CrRu2MgZn (Pmmn); r²SCAN+SOC; electronic density of states near the Fermi level (within about 0.4 eV) 0.683 states/eV per atom
Ag$_3$BiO$_4$ (#39); PBEsol; electronic density of states near the Fermi level (within about 0.4 eV) 0.384 states/eV per atom; total-energy difference E − E(ordered I-42m) -125.7 meV atom⁻¹
ordered Mg$_2$Sc$_3$Hf$_{0.5}$Zr$_{0.5}$ (#139), (001) plane strained biaxially by -2%; PBEsol; electronic density of states near the Fermi level (within about 0.4 eV) 1.137 states/eV per atom; direction-averaged in-plane stress σ$_{ip}$ (positive for tension) -1.452 GPa
Y9Al3SO2 (P-3m1); AM05; electronic density of states near the Fermi level (within about 0.4 eV) 0.611 states/eV per atom
GdSn$_3$ (#123), -1.5% [110] uniaxial strain, lateral dimensions fixed; PBEsol; electronic density of states near the Fermi level (within about 0.4 eV) 0.830 states/eV per atom; largest single-site spin moment (m$_{max}$) 6.950 Bohr magnetons; strain energy per atom 1.930 meV atom⁻¹; uniaxial stress (+ tensile, − compressive) -1.671 GPa
Ba2CuB2O6 (R-3m); SOGGA; electronic density of states near the Fermi level (within about 0.4 eV) 0.203 states/eV per atom; near-E$_F$ spin polarization -85.77 %; largest single-site spin moment (m$_{max}$) 0.648 Bohr magnetons
Ru$_2$PdNiSiGe$_3$ (#6); r2SCAN; electronic density of states near the Fermi level (within about 0.4 eV) 0.334 states/eV per atom
Ti$_5$Al$_{11}$ (#99), under uniaxial strain of +3.6% in the [110] direction; HSE06; electronic density of states near the Fermi level (within about 0.4 eV) 0.317 states/eV per atom
RhIn$_3$ (#136); PBEsol; electronic density of states near the Fermi level (within about 0.4 eV) 0.311 states/eV per atom
HfTaTeSSe$_2$ (#6), (001) plane strained biaxially by +2.4%; r²SCAN+rVV10; electronic density of states near the Fermi level (within about 0.4 eV) 0.472 states/eV per atom; strain energy per atom 12.58 meV atom⁻¹; direction-averaged in-plane stress σ$_{ip}$ (positive for tension) 3.232 GPa
Ru$_6$Al$_5$P (#71); PBEsol; electronic density of states near the Fermi level (within about 0.4 eV) 0.585 states/eV per atom; VRH shear modulus G 119.0 GPa; polycrystalline Young's modulus (Hill) 304.6 GPa; Poisson's ratio (Voigt–Reuss–Hill average) 0.280; longitudinal wave velocity of the polycrystalline aggregate 6.855 km s⁻¹; transverse sound velocity v$_t$ of the polycrystalline aggregate 3.791 km s⁻¹
ordered Ta$_{2.5}$Nb$_{2.5}$Mn (#25), Pmm2-type order, 34% pairs of dissimilar atoms; PBEsol; electronic density of states near the Fermi level (within about 0.4 eV) 1.024 states/eV per atom; total-energy difference E − E(ordered Pmmm) -2.688 meV atom⁻¹
CrRhPd₆ (P4/mmm), -3% biaxial strain in the (110) plane, other dimensions held; r²SCAN+rVV10 (remark: doubtful); electronic density of states near the Fermi level (within about 0.4 eV) 1.264 states/eV per atom; largest single-site spin moment (m$_{max}$) 3.260 Bohr magnetons
ZrPd6Ga (Amm2), +0.5% biaxial strain in the (001) plane; r2SCAN; electronic density of states near the Fermi level (within about 0.4 eV) 0.404 states/eV per atom; strain energy per atom 0.666 meV atom⁻¹; direction-averaged in-plane stress σ$_{ip}$ (positive for tension) 1.397 GPa
Nb$_2$PtAl$_3$ (#194); SCAN; electronic density of states near the Fermi level (within about 0.4 eV) 0.392 states/eV per atom
HfMo$_6$P$_4$ (#187); LDA; electronic density of states near the Fermi level (within about 0.4 eV) 0.691 states/eV per atom
MnAl$_6$ (#63), shear strain of +3.6% between the [001] and [100] directions; HISS; electronic density of states near the Fermi level (within about 0.4 eV) 0.206 states/eV per atom
FeIr$_2$Zn (#123), (001) plane strained biaxially by +2%; optB88-vdW; electronic density of states near the Fermi level (within about 0.4 eV) 0.838 states/eV per atom; largest single-site spin moment (m$_{max}$) 2.489 Bohr magnetons
YRu3AlSn (P63/mmc); optPBE-vdW; electronic density of states near the Fermi level (within about 0.4 eV) 1.172 states/eV per atom; total-energy difference E − E(ordered P-6m2) 24.23 meV atom⁻¹
CrV$_2$CN$_2$ (#69), +1% biaxial strain parallel to (001), zero out-of-plane strain; BEEF-vdW; electronic density of states near the Fermi level (within about 0.4 eV) 0.716 states/eV per atom; largest single-site spin moment (m$_{max}$) 1.587 Bohr magnetons
Hf$_2$ZrNbO$_8$ (#12); r2SCAN; electronic density of states near the Fermi level (within about 0.4 eV) 0.447 states/eV per atom
TaMoSSe$_3$ (#164), at 8 GPa; BEEF-vdW; electronic density of states near the Fermi level (within about 0.4 eV) 0.355 states/eV per atom
Cu$_2$Sn$_2$Te$_3$ (#14), at 4 GPa; HSE12; electronic density of states near the Fermi level (within about 0.4 eV) 0.188 states/eV per atom
TaNb$_2$MoW$_{12}$ (#69), at 12 GPa; BEEF-vdW; electronic density of states near the Fermi level (within about 0.4 eV) 0.424 states/eV per atom